First-principles data

* Zr2SnMoTe8 [P2/m]: rVV10 (remark: not the ground state; doubtful: the cell and its end members may not have kept one structure) energy of mixing from ZrMoTe4 and ZrSnTe4 in the P21/m structure 32.28 meV/atom